Calculated properties

crystal & system & method & remark & result \\
\hline
hydroxylated α-cristobalite SiO2(101) with 4.9 single silanols per nm² & reaction O-SiHCl2* + H2O → O-SiHCl(OH)* + HCl (co-reactant's ligand exchange; following O-H* + SiHCl3 → O-SiHCl2* + HCl; the grafted Si is bonded to one O of the surface), surface cell area 1.63 nm² & transition-state theory on ωB97M-V//r2SCAN+rVV10 with a CCSD(T) cluster correction & r2SCAN+rVV10 missed its lab check on barriers & base-10 logarithm of the per-site rate (s⁻¹, per free site) of barrier crossing from the gas at 1 Torr and 100 °C 1.8; base-10 logarithm of the per-site rate (s⁻¹, per free site) of barrier crossing from the gas at 1 Torr and 200 °C 1.8; base-10 logarithm of the per-site rate (s⁻¹, per free site) of barrier crossing from the gas at 1 Torr and 300 °C 1.8; base-10 logarithm of the per-site rate (s⁻¹, per free site) of barrier crossing from the gas at 1 Torr and 400 °C 1.8; log10 k_ads→TS (k in s⁻¹) at 100 °C 5.7; log10 k_ads→TS (k in s⁻¹) at 200 °C 7.1 \\
Br-terminated Si(100)-(2×1) (one Br per dimer atom) & etch step (*Si)2(*SiBr)SiBr + HF(g) → (*Si)2SiBrF + *SiHBr (HF breaking the Si-Si dimer bond), 1.18 nm² supercell & transition-state theory on HSE06-D3(BJ)//r2SCAN+rVV10 & r2SCAN+rVV10 missed its lab check on barriers & log10 reaction rate (s⁻¹ per free site, from gas, 1 Torr, 25 °C) -27.4; log10 reaction rate (s⁻¹ per free site, from gas, 1 Torr, 250 °C) -14.4; log10 reaction rate (s⁻¹ per free site, from gas, 1 Torr, 600 °C) -7.3 \\
otherwise hydrogen-covered germanium (110) surface & reaction GeH3SiH3(g) → GeH3* + SiH3* (dissociative adsorption) at two bonded surface atoms (bare Ge and bare Ge), surface cell area 1.36 nm² & transition-state theory on r2SCAN+rVV10 & this method missed its lab check on barriers; a lower path may exist & base-10 logarithm of the per-site rate (s⁻¹, per free site) of barrier crossing from the gas at 1 Torr and 300 °C -0.3; base-10 logarithm of the per-site rate (s⁻¹, per free site) of barrier crossing from the gas at 1 Torr and 400 °C -0.1; base-10 logarithm of the per-site rate (s⁻¹, per free site) of barrier crossing from the gas at 1 Torr and 500 °C 0.1; log10 k_ads→TS (k in s⁻¹) at 300 °C 7.2; log10 k_ads→TS (k in s⁻¹) at 400 °C 7.9; log10 k_ads→TS (k in s⁻¹) at 500 °C 8.4 \\
(0001) surface of β-Si3N4 terminated by NH2 (6.0 nm⁻²) and NH (6.0 nm⁻²) & etch step (*N)SiF3 + H2S(g) → *NH + SiF3(SH)(g) (H2S breaking the last Si-N back bond; once the site has reacted with 2 HF; the site also has a dative bond), 1.50 nm² supercell & transition-state theory on HSE06-D3(BJ)//r2SCAN+rVV10 with a ωB97M-V cluster correction & r2SCAN+rVV10 missed its lab check on barriers; other bonds change too; the reference surface relaxed to a lower form & log10 reaction rate (s⁻¹ per free site, from gas, 1 Torr, 25 °C) -15.6; log10 reaction rate (s⁻¹ per free site, from gas, 1 Torr, 250 °C) -8.0; log10 reaction rate (s⁻¹ per free site, from gas, 1 Torr, 600 °C) -3.8; log10 of the elementary-step rate constant in s⁻¹ from the adsorbed state at T = 25 °C -10.8; log10 of the elementary-step rate constant in s⁻¹ from the adsorbed state at T = 250 °C -1.1; log10 of the elementary-step rate constant in s⁻¹ from the adsorbed state at T = 600 °C 4.0 \\